Simulation summary

We ran a mean-field microkinetic model on rev-vdW-DF2 (worse than guessing on published processes) on Ru thermal ALD on Ru(0001) with Ru(DMBD)(CO)₃ as the precursor and HCOOH as the co-reactant (doses: 10 Pa for 2 s then 100 Pa for 10 s, with 5 s purges, dmbd: 2,3-dimethylbutadiene) (remark: this model missed its lab check; the model has no sink for the precursor's carbon, so any that stays limits growth; no sign that the precursor is stable; the precursor may go on decomposing, so the real window may end far lower; the film may be impure) and found that its ALD process window, max. temperature (50–400 °C scanned) is 400 °C.
We ran PBEsol on substitutional Si on the Ca sublattice paired with a single Ca vacancy in calcium disilicide in R-3m (remark: not checked against measurements) and found that its binding energy Eb (positive means attraction) for Ca vacancy and Si on Ca's site is 0.14 eV.
When HCO(ads) → CH(ads) + O(ads) on Ir(111) at an O precoverage of 7.8 nm⁻² (supercell area of 1.03 nm²) is calculated with harmonic transition-state theory on optB88-vdW//rev-vdW-DF2 (remark: the same calculation in rev-vdW-DF2 missed its lab check on clean surfaces' barriers), the lg(k_fwd/s⁻¹) at 200 °C is -6.5, the lg(k_fwd/s⁻¹) at 300 °C is -3.1, the lg(k_fwd/s⁻¹) at 400 °C is -0.7 and the common logarithm of the rate constant of the back reaction in s⁻¹ per site, at 300 °C and unit coverages is 5.6.
We ran ωB97M-V//ωB97X-D3(BJ) on the reactant complex of the gas-phase abstraction Ni(tmeda)Cl2 + H → Ni(CH3N(CH3)CH2CHN(CH3)CH3)Cl2 + H2 (doublet; tmeda: tetramethylethylenediamine) (remark: not checked against measurements) and found that its H_rel (298 K, separated reactants as zero) is -101.6 kJ/mol.
We ran r2SCAN+rVV10 on an F atom (in C5H3F6O2; bonded to C; one of 6 alike) of reacted hexafluoroacetylacetone (enol) (turned into C5H3F6O2 (with H from the slab, on Si)) on H:Si₀.₅Ge₀.₅(100)-(2×1) with both atoms of every dimer singly H-terminated (θ = 0.82 nm⁻²) (remark: one random arrangement of the alloy; other products may be lower) and found that its F-C bond distance is 1.34 Å and its height above the topmost non-hydrogen atom of the adsorbate-free surface is 4.6 Å.
We ran harmonic transition-state theory on RPBE//rev-vdW-DF2 on the reaction Rh(cod)(Cp)* → Rh(cyclo[CH2CH2CHCHCH2CHCHCH])(Cp)* + H* on Rh(111) precovered with 5.1 O per nm² (1.57 nm² cell, cod: 1,5-cyclooctadiene) (remark: any barrier to entering the layer is left out; may be too fast, as any rise to the separated fragments isn't counted) and found that its log10 of the reactive sticking probability at 300 °C, assuming no blocking by the layer is -10.4.
When the reaction O-H* + AlCl3 → O-AlCl2* + HCl on a-SiO₂ with an OH site density of 4.1 sites/nm² (lateral cell area 1.45 nm², under 10 Pa of gas) is calculated with transition-state theory on rev-vdW-DF2//r2SCAN+rVV10 (remark: this method missed its lab check on sticking probabilities; one patch of a glass that a learned potential made; the adsorbed and transition states count from slightly different forms of the surface; the slab has a lower form), the Arrhenius activation energy at 250 °C, relative to the adsorbed state is 0.59 eV and the log k (base 10, k in s⁻¹) for the surface reaction from the adsorbed state at 250 °C is 6.1.
We ran ωB97M-V//ωB97X-D3(BJ) on gaseous GeH(SiH3) (name: hydrido(silyl)germanium) and found that its ΔE_relax (cation, neutral geometry → rearranged cation geometry) is -0.89 eV and its ΔE_relax (anion, neutral geometry → anion geometry) is -0.11 eV.
We ran HSE06 on the F_O–V_Si center in sinoite (disilicon dinitride oxide) (charge -2, spin 1/2, about C1 symmetry, nucleus: Si with 1 O at 1.63 Å and 3 N at 1.68 to 1.76 Å, 1.68 Å from the atom with the most spin, mean of 2 alike) (remark: the isotropic part lacks core polarization) and found that its isotropic ²⁹Si hyperfine parameter A_iso is 31.9 MHz and its axial spin-dipolar term b of the ²⁹Si A-tensor (A∥ = a_iso + 2b) is -2.47 MHz.
We ran r2SCAN with semicore states on an O atom (bonded to 1 In, 1 Ga and 1 Zn at 1.86 to 2.32 Å) in amorphous phase of In-Ga-Zn-O with 1:3:2 cation stoichiometry (pristine structure from quench run 2) (remark: such values missed their lab check; a learned potential made the glass) and found that its ¹⁷O quadrupole coupling constant (C_Q) is -2.56 MHz.
We ran r2SCAN with HSE06 band edges on O on C's site in C in Fd-3m (remark: a charge may not be stable; an unsure finite-size correction; the host's gap may be too narrow) and found that its (−/2−) double acceptor level above the valence band is 5.20 eV and its (−/2−) double acceptor level below the conduction band is 0.10 eV.
When Mo(C₆H₆)(NH₃)* → Mo(C₆H₆)(NH₂)* + H* on the Mo/N-terminated β-Mo₂N(001) surface is calculated with harmonic transition-state theory on optB88-vdW//rev-vdW-DF2 (remark: the same calculation in rev-vdW-DF2 missed its lab check on barriers; close to its periodic image, so may depend on the cell's size), the lg(k_fwd/s⁻¹) at 200 °C is 3.7, the lg(k_fwd/s⁻¹) at 300 °C is 5.1 and the lg(k_fwd/s⁻¹) at 400 °C is 6.2.
We ran r2SCAN+rVV10 on an adatom of Si on free-standing monolayer 2H-WSe2 and found that its lowest-energy charge state for a mid-gap Fermi level is 0.00 e.
We ran a collision-limit estimate on PBE0-D3(BJ) with Lindemann falloff on the gas-phase reaction Al(C2H5)2F → Al(C2H5)(CH2)F + CH3 (remark: not checked against measurements) and found that its log10(k_max / s⁻¹) at 300 °C in 100 Pa N₂, with k_max an upper bound on the rate constant is -12.0.
We ran HSE06//r2SCAN+rVV10 on the reaction H(surface) + 1/2 I2(g) → I(surface) + 1/2 H2(g) on H-capped Si(100)-(2×1) dimer surface, one H per dimer atom, after I substitution of 6.8 H per square nanometre (1.18 nm² supercell) (remark: r2SCAN+rVV10 missed its lab check on metals) and found that its coverage-averaged reaction energy, 0 → this coverage is -0.58 eV.
We ran RPBE//rev-vdW-DF2 on the dissociation of BH₂OCH(CH₂N(CH₃)₂)(CH₃)* into dmap* and BH₂* on the Ni(111) surface (dmap: 1-dimethylamino-2-propoxide) (remark: not checked against measurements) and found that its reaction energy at infinite separation of the adsorbed species is 0.53 eV.